DFT results

crystal & symmetry & case & theory & result \\
\hline
RuTi & R-3m & - & DFT-LDA & density of states within about 0.4 eV of the Fermi level 0.289 states/eV per atom \\
ordered PbS0.8Se0.2(010) & C2/m & 4.3 Å film & rSCAN & ionization potential 5.08 eV \\